First-principles data

C14H38N4NiO10 [P-1, No. 2] by r2SCAN+rVV10 → mean N Bader volume 9.9 Å3, mean H Bader volume 4.7 Å3, mean Ni Bader volume 9.0 Å3, mean C Bader volume 8.1 Å3, mean O Bader volume 17.4 Å3
C8H7CuIN3 [P-1] by r2SCAN+rVV10 → mean Cu Bader volume 14.9 Å3, mean C Bader volume 9.7 Å3, mean N Bader volume 13.3 Å3, mean H Bader volume 6.0 Å3, mean I Bader volume 47.8 Å3
Al2Y5Sb [I4/mcm, No. 140] by r²SCAN → mean Y Bader volume 20.3 Å3, mean Al Bader volume 34.9 Å3, mean Sb Bader volume 44.1 Å3
ψ-In2Au3 by r²SCAN → mean Au Bader volume 22.6 Å3, mean In Bader volume 19.1 Å3
Mg15Ca [P-6m2, No. 187] by r²SCAN → mean Ca Bader volume 16.1 Å3, mean Mg Bader volume 24.2 Å3
In3SbO7 [Cmcm, No. 63] by r²SCAN → mean In Bader volume 12.0 Å3, mean Sb Bader volume 8.7 Å3, mean O Bader volume 12.7 Å3
Cr2K2O7 [P-1, No. 2] by r²SCAN → mean K Bader volume 19.4 Å3, mean Cr Bader volume 7.3 Å3, mean O Bader volume 18.0 Å3
Li2Cu2NpSe4 [C2/m] by r²SCAN → mean Li Bader volume 4.4 Å3, mean Cu Bader volume 14.0 Å3, mean Np Bader volume 19.7 Å3, mean Se Bader volume 33.0 Å3